HSE06 on r2SCAN geometries gives an In atom (bonded to 5 O; to 6 O without the defect; 3.72 Å from the defect) at interstitial H (charge -1; as H on metal; nearest metals Zn at 1.6 Å, In at 1.9 Å, Ga at 2.5 Å, Ga at 3.0 Å and Ga at 3.4 Å) in amorphous mixed oxide of indium, gallium and zinc in the atomic proportions 1:1:2 (remark: such values missed their lab check, which had only other elements; a learned potential made the glass; usually not the lowest form at this charge; includes a lasting rearrangement of the glass) a ¹¹⁵In quadrupolar coupling constant C_Q of -252 MHz.
DD-r2SCAN gives Na on C's site in C [Fd-3m] (net spin 3 μB at charge 0 and 2 μB at charge -1) (remark: the spin is unsure) a ΔQ (0/-1) of 1.16 amu^½ Å and a largest atom displacement on changing charge state, 0/-1 of 0.21 Å.
PBEsol ΔSCF on r2SCAN+rVV10 geometries gives a surface Ti atom (bonded to 2 F and 4 O, and to O of the adsorbate; 1.5 Å below the adsorbate-free surface's top heavy atom) beside intact adsorbed MeOH on fluorinated anatase TiO₂(101) slab with F densities of 5.2 nm⁻² (terminal) and 5.2 nm⁻² (bridging) (coverage 0.86 per nm²) (remark: its lab check passed, but had no case like this; its calibration, in a metal, may not carry over; functionals disagree widely; less sure for a transition metal in a compound) a Ti 2p3/2 binding energy (referenced to the vacuum level of the adsorbate-free surface, calibrated to one measured line) of 465.27 eV.
rev-vdW-DF2 gives the reaction MoH(Cp)* → MoH* + (Cp)* on Mo/Si-terminated tetragonal MoSi2(110) (remark: this method missed its lab check; the saddle has no imaginary mode on a rigid slab) an energy barrier for the surface reaction from the adsorbed initial state of 2.76 eV.
optB86b-vdW on r2SCAN geometries predicts that Ti migration by the vacancy mechanism in NbSi2 [P6222] (on Nb's site, paired with a vacancy of Nb) (remark: the same calculation in r2SCAN missed its lab check; an upper bound) has an activation energy of diffusion at a fixed vacancy concentration of 4.55 eV.
r2SCAN+rVV10 gives the band of the twist of CH2 bonded to two C (mixed with the rock of CH3 bonded to C; one mode per cell) at the reacting site before the step O-Ru(EtCp)* + N2H4 → O-Ru(NHNH2)* + EtCpH (earlier: Ru(EtCp)(dmpd) binds at O-H and loses dmpd as Hdmpd; dmpd = 2,4-dimethylpentadienyl) on (101) surface of α-cristobalite SiO₂ with 4.9 Q³ silanols/nm² (1.6 nm² cell) a band composition (share of the assigned motion) of 55 %.
r2SCAN ΔSCF on r2SCAN+rVV10 geometries predicts that a Cl atom (in Cl3Si; bonded to Si; Cl-Si 2.05 Å) of the adsorbed product of the step Si2Cl6 → SiCl3* + SiCl3* (SiCl3 = trichlorosilyl) on Ru(0001)-p(2×2)-O (θ = 1/4, hcp sites) (coverage 0.99 per nm²) (remark: its lab check passed, but had no case like this; the product may have lower forms) has an EB(Cl 2p3/2) (EF = 0, calibrated to one experimental line) of 199.37 eV.
PBEsol on HSE06 geometries gives Sb on Ga's site in beta-Ga2O3 [C2/m] (charge +1, spin 1/2, on the Ga site with 6 O at a mean 2.00 Å, about Cs symmetry, nucleus: O with 3 Ga at 1.89 to 2.15 Å and 1 Sb at 2.09 Å, 2.09 Å from the atom with the most spin) (remark: this charge is never the stable one; the sign means little, as η is near 1) a ¹⁷O CQ of 2.23 MHz.
DFT (PBEsol) predicts that the band of the bend of CH bonded to two C and Ru (the 5th highest in wavenumber of 5 such; one mode per cell) at the reacting site after the step Si-H* + Ru(EtCp)(dmpd) → Si-Ru(EtCp)* + Hdmpd (dmpd = 2,4-dimethylpentadienyl) on (2×1)-reconstructed Si(100) surface with each dimer atom capped by a single H (1.2 nm² cell) (remark: not checked against measurements; the product may have lower forms; rough, from few k-points) has an infrared band strength per cell, summed over the two in-plane axes of 1.3 km/mol.
rev-vdW-DF2 predicts that the reaction Ni(CH2CHCH2)(Cp)* → Ni(CH2CHCH2)* + (Cp)* on Ni-terminated δ-Ni2Si(100) (axes b < a < c) (remark: this method missed its lab check; an adsorbate's ring lies on the surface, and has nearly left its metal; the saddle has no imaginary mode on a rigid slab) has an energy barrier for the surface reaction from the adsorbed initial state of 0.27 eV.
TASK gives the C vacancy near the interface of a SiO₂ layer on 4H-SiC(112̄0) (0.8 Å into the 4H-SiC from interface 2, at a site bonded to 1 O + 3 Si) (remark: one site in one model; shallow levels aren't counted; the defect moves or rebonds away from this site; includes a wider rearrangement of the stack) a stable charge q for a Fermi energy at the 4H-SiC conduction-band edge of 0.00 e.
rev-vdW-DF2 predicts that the band of the antisymmetric C-H stretch of CH3 bonded to N (the 3rd highest in wavenumber of 3 such; one mode per cell) at the reacting site after the step N-H* + Hf(NMe2)4 → N-Hf(NMe2)3* + HNMe2 on β-Si₃N₄(101̄0) with 4.5 NH₂/nm² and 4.5 NH/nm² (1.3 nm² cell) (remark: such values missed their lab check in r2SCAN+rVV10; the product may have lower forms) has a band position (harmonic approximation) of 2797 cm⁻¹.